DFT results

KBaVF₆ [P3m1], neutral interstitial Cu, supercell of 27 atoms; HSE (remark: doubtful); calculated maximum bandgap in the neighbourhood of the Fermi energy 1.283 eV
Mg2GeSe4 [I-42m], neutral Mg vacancy, 35-atom cell; HSE; calculated maximum bandgap in the neighbourhood of the Fermi energy 2.219 eV; calculated energy separation between the highest filled and lowest empty states 0.000 eV; net magnetic moment of the simulation cell (spin only) 2 μ_B; largest local spin magnetic moment μ_spin 0.264 μ_B [measured: undoped Mg2GeSe4 (orthorhombic, Pnma): band gap = 2.02 eV (single crystal)]
Cd₄ZnS₄Se [Cm], neutral S vacancy (site 3 of 4), supercell of 30 atoms; TPSSh; calculated maximum bandgap in the neighbourhood of the Fermi energy 1.912 eV; calculated energy separation between the highest filled and lowest empty states 1.912 eV
Ba₂LuBiO₆ [R3̄], Ge atom occupying a Bi lattice site, site fraction 1/4; HSE; calculated maximum bandgap in the neighbourhood of the Fermi energy 2.635 eV; net magnetic moment of the simulation cell (spin only) 1 μ_B; largest local spin magnetic moment μ_spin 0.142 μ_B
Hg₂Zn₄S₃Se₃ [P1], P atom occupying a S lattice site (site 2 of 3), site fraction 1/6; OFR2; calculated maximum bandgap in the neighbourhood of the Fermi energy 0.710 eV; calculated energy separation between the highest filled and lowest empty states 0.000 eV
SnPt₂S₄Se₂ [P3m1], neutral S vacancy (site 3 of 4), supercell of 36 atoms; DFT-LDA; calculated maximum bandgap in the neighbourhood of the Fermi energy 0.706 eV; calculated energy separation between the highest filled and lowest empty states 0.706 eV
layered antiperovskite Li₇O₂Br₃; HSE; calculated maximum bandgap in the neighbourhood of the Fermi energy 5.952 eV; calculated energy separation between the highest filled and lowest empty states 5.952 eV
Sn₄PtS₁₀ [P3̄m1], Sb atom occupying a S lattice site (site 3 of 5), site fraction 1/30; MS-PBEl (remark: doubtful: the moment doesn't fit the electron count, so bands are partly filled on this k-mesh); calculated maximum bandgap in the neighbourhood of the Fermi energy 0.274 eV; calculated energy separation between the highest filled and lowest empty states 0.000 eV
Zn₂SSe [Pm], Cl atom occupying a S lattice site (site 1 of 3), site fraction 1/6; HSE; calculated maximum bandgap in the neighbourhood of the Fermi energy 2.337 eV; calculated energy separation between the highest filled and lowest empty states 0.000 eV
Ba₂LaTaO₆ [R3̄], neutral interstitial O, supercell of 30 atoms; r²SCAN; calculated maximum bandgap in the neighbourhood of the Fermi energy 3.993 eV; calculated energy separation between the highest filled and lowest empty states 3.993 eV
BaCuO₆I [P312]; r2SCANh; calculated maximum bandgap in the neighbourhood of the Fermi energy 2.184 eV; calculated energy separation between the highest filled and lowest empty states 2.184 eV; largest local spin magnetic moment μ_spin 1.065 μ_B
Sb₂Se₂Te [R3̄m], O atom occupying a Se lattice site, site fraction 1/14; DFT-LDA; calculated maximum bandgap in the neighbourhood of the Fermi energy 0.490 eV; calculated energy separation between the highest filled and lowest empty states 0.490 eV
lithium strontium orthosilicate (Li₂SrSiO₄) [I4̄2m], neutral Sr vacancy, supercell of 32 atoms; HSE; calculated maximum bandgap in the neighbourhood of the Fermi energy 6.002 eV; calculated energy separation between the highest filled and lowest empty states 0.371 eV; net magnetic moment of the simulation cell (spin only) 2 μ_B; largest local spin magnetic moment μ_spin 0.343 μ_B
wurtzite boron phosphide [P6₃mc], Br atom occupying a P lattice site, dopant: Br, 6.25%; r²SCAN (remark: doubtful: the cell's symmetry or starting geometry may have kept it from a lower structure); calculated maximum bandgap in the neighbourhood of the Fermi energy 0.697 eV; calculated energy separation between the highest filled and lowest empty states 0.000 eV [measured: undoped BP (phase not stated): band gap = 2.1 eV (approximate value)]
GeSe2 [Fdd2]; HSE; calculated maximum bandgap in the neighbourhood of the Fermi energy 2.569 eV; calculated energy separation between the highest filled and lowest empty states 2.569 eV [measured: GeSe2 (amorphous): optical gap = 2.2 eV (optical absorption)]
alpha-cristobalite germanium oxide, P atom occupying an O lattice site, site fraction 1/16; revPBE0; calculated maximum bandgap in the neighbourhood of the Fermi energy 3.621 eV; calculated energy separation between the highest filled and lowest empty states 3.621 eV; net magnetic moment of the simulation cell (spin only) 1 μ_B; largest local spin magnetic moment μ_spin 0.492 μ_B [measured: undoped GeO2 (rutile, P42/mnm): band gap = 4.68 eV]
calcium orthovanadate (Ca₃V₂O₈) [C2/m], Pt atom occupying a vanadium lattice site, site fraction 1/8; GAM (remark: doubtful); calculated maximum bandgap in the neighbourhood of the Fermi energy 1.513 eV [measured: undoped Ca3V2O8 (R3c): optical gap = 3.5 eV (fundamental absorption boundary, optical absorption)]
Ga₂MnWO₈ [Cmmm], Hg atom occupying a Ga lattice site, site fraction 1/8; HSE (remark: doubtful); calculated maximum bandgap in the neighbourhood of the Fermi energy 1.357 eV; calculated energy separation between the highest filled and lowest empty states 1.357 eV; net magnetic moment of the simulation cell (spin only) 11 μ_B
cadmium silicon phosphide (CdSiP₂) [I4̄2d], Ni atom occupying a Cd lattice site, site fraction 1/10; HSE (remark: doubtful); calculated maximum bandgap in the neighbourhood of the Fermi energy 1.119 eV [measured: undoped CdSiP2 (chalcopyrite, I-42d): band gap = 2.2 eV (0 K)]
MgCrGaS₄ [Imma]; GW (G0W0 from r2SCAN); calculated maximum bandgap in the neighbourhood of the Fermi energy 1.824 eV; calculated energy separation between the highest filled and lowest empty states 1.824 eV
SrSnF6 [Fm-3m]; r2SCAN+rVV10; calculated maximum bandgap in the neighbourhood of the Fermi energy 6.671 eV; calculated energy separation between the highest filled and lowest empty states 6.671 eV
thoreaulite (Ta₂SnO₆), Bi atom occupying a Ta lattice site, site fraction 1/8; r²SCAN (remark: doubtful); calculated maximum bandgap in the neighbourhood of the Fermi energy 1.188 eV
Sr3AlO4H [I4/mcm], neutral Sr vacancy (10-fold site), 36-atom cell; vdW-DF-C09 (remark: doubtful: the moment doesn't fit the electron count, so bands are partly filled on this k-mesh); calculated maximum bandgap in the neighbourhood of the Fermi energy 4.764 eV; calculated energy separation between the highest filled and lowest empty states 0.000 eV
Mo4SSe4Te3 [Cm]; HSE; calculated maximum bandgap in the neighbourhood of the Fermi energy 0.782 eV; calculated energy separation between the highest filled and lowest empty states 0.782 eV